Simulation summary

With r²SCAN-D4//ωB97X-D3(BJ), we obtain for the electron-attachment-induced fragmentation of vapor-phase TaOF3 into TaOF2⁻ and neutral F (remark: not checked against measurements) a thermochemical threshold at 0 K of 4.98 eV. With ωB97M-V//ωB97X-D3(BJ), we obtain for the electron-induced dipolar dissociation of gaseous WF4Cl into F⁻ and WF3Cl⁺ (remark: not checked against measurements) a thermochemical threshold at 0 K of 10.08 eV. With ωB97M-V//ωB97X-D3(BJ), we obtain for the gas-phase ion-pair formation e⁻ + ZrF4(PMe3) → ZrF3(PMe3)⁺ + F⁻ + e⁻ (remark: not checked against measurements) a thermochemical threshold at 0 K of 8.86 eV. With r²SCAN-D4//ωB97X-D3(BJ), we obtain for electron-impact ion-pair formation from gas-phase GaH2(NH2) yielding GaH2⁺ and NH2⁻ (remark: not checked against measurements) a thermochemical threshold at 0 K of 10.43 eV. Calculations on the gas-phase dissociative ionization e⁻ + AlBr3(SMe2) → AlBr2(SMe2)⁺ + Br + 2 e⁻ with r²SCAN-D4//ωB97X-D3(BJ) (remark: not checked against measurements) yield a thermochemical threshold at 0 K of 10.45 eV. Calculations on the gas-phase dissociative electron attachment e⁻ + MeCpH → C6H7 (SMILES [CH2]C1=CC=CC1) + H⁻ (parent molecule: 1-methylcyclopentadiene) with B2GP-PLYP-D3(BJ)//ωB97X-D3(BJ) (remark: not checked against measurements; spin-contaminated) yield a thermochemical threshold at 0 K of 2.97 eV. With CCSD(T)//ωB97X-D3(BJ), we obtain for the gas-phase ion-pair formation e⁻ + MoCpH2 → MoCpH⁺ + H⁻ + e⁻ (remark: not checked against measurements) a thermochemical threshold at 0 K of 8.43 eV. Calculations on the gas-phase dissociative electron attachment e⁻ + Ru(iPrCp) → Ru + iPrCp⁻ with ωB97M-V//ωB97X-D3(BJ) (remark: not checked against measurements; an atom's spin-orbit lowering may be too small) yield a thermochemical threshold at 0 K of 1.59 eV. Calculations on the gas-phase dissociative ionization e⁻ + 1-C4H8 → CH3CH2CHCH + H⁺ + 2 e⁻ (parent molecule: 1-butene) with PBE0-D3(BJ)//ωB97X-D3(BJ) yield a thermochemical threshold at 0 K of 18.21 eV. Calculations on the polar dissociation of an isolated Al(SiH3)Cl2 molecule to AlCl2⁻ and SiH3⁺ by electron impact with CCSD(T)//ωB97X-D3(BJ) (remark: not checked against measurements) yield a thermochemical threshold at 0 K of 8.78 eV. Calculations on dissociative electron attachment to gas-phase ReCl2 yielding Cl⁻ and ReCl with PBE0-D3(BJ)//ωB97X-D3(BJ) (remark: not checked against measurements; a ground state's spin is unsure) yield a thermochemical threshold at 0 K of 1.10 eV. With B2GP-PLYP-D3(BJ)//ωB97X-D3(BJ), we obtain for the gas-phase dissociative electron attachment e⁻ + PdMe2 → PdMe + CH3⁻ (remark: not checked against measurements) a thermochemical threshold at 0 K of 2.31 eV. With r²SCAN-D4//ωB97X-D3(BJ), we obtain for the gas-phase dissociative electron attachment e⁻ + Cu(nacnac)(CO) → Cu(CO)⁻ (as loosely held pieces) + nacnac (nacnac: N,N'-dimethyl-2,4-pentanediiminato) (remark: not checked against measurements; a ground state's spin is unsure) a thermochemical threshold at 0 K of 4.15 eV. With CCSD(T)//ωB97X-D3(BJ), we obtain for the process IrF(g) + e⁻ → Ir(g) + F⁺(g) + 2e⁻ (remark: not checked against measurements; includes a large, rough spin-orbit shift) a thermochemical threshold at 0 K of 21.35 eV. Calculations on the gas-phase dissociative electron attachment e⁻ + YCl2I → YClI + Cl⁻ with PBE0-D3(BJ)//ωB97X-D3(BJ) (remark: not checked against measurements) yield a thermochemical threshold at 0 K of 1.74 eV. Calculations on the electron-attachment-induced fragmentation of vapor-phase CuClBr into CuBr⁻ and neutral Cl with ωB97M-V//ωB97X-D3(BJ) (remark: not checked against measurements; the double hybrid and the other functionals disagree) yield a thermochemical threshold at 0 K of 1.21 eV. Calculations on the electron-induced dipolar dissociation of gaseous CFCl2 into Cl⁻ and CFCl⁺ with r²SCAN-D4//ωB97X-D3(BJ) (remark: not checked against measurements) yield a thermochemical threshold at 0 K of 9.07 eV. With B2GP-PLYP-D3(BJ)//ωB97X-D3(BJ), we obtain for the gas-phase dissociative ionization e⁻ + InMe(NMe2) → In(NMe2) + CH3⁺ + 2 e⁻ (remark: not checked against measurements) a thermochemical threshold at 0 K of 10.45 eV. With ωB97M-V//ωB97X-D3(BJ), we obtain for the gas-phase dissociative ionization e⁻ + tBuSH → StBu⁺ (rearranged) + H + 2 e⁻ (parent molecule: tert-butanethiol) (remark: not checked against measurements) a thermochemical threshold at 0 K of 10.04 eV. Calculations on the gas-phase DEA reaction e⁻ + MgCl → Mg + Cl⁻ with ωB97M-V//ωB97X-D3(BJ) (remark: not checked against measurements) yield a thermochemical threshold at 0 K of -0.53 eV. With B2GP-PLYP-D3(BJ)//ωB97X-D3(BJ), we obtain for dissociative electron attachment to gas-phase BClI2 yielding I⁻ and BClI (remark: not checked against measurements) a thermochemical threshold at 0 K of 0.44 eV. With B2GP-PLYP-D3(BJ)//ωB97X-D3(BJ), we obtain for dissociative electron attachment to gas-phase SiI4 yielding I⁻ and SiI3 (remark: not checked against measurements) a thermochemical threshold at 0 K of -0.12 eV. With B2GP-PLYP-D3(BJ)//ωB97X-D3(BJ), we obtain for the gas-phase EI fragmentation MoOF + e⁻ → [MoF]⁺ + O + 2e⁻ (remark: not checked against measurements) a thermochemical threshold at 0 K of 14.57 eV. With CCSD(T)//ωB97X-D3(BJ), we obtain for the gas-phase dissociative electron attachment e⁻ + BaMe2 → BaMe + CH3⁻ (remark: not checked against measurements) a thermochemical threshold at 0 K of 1.95 eV.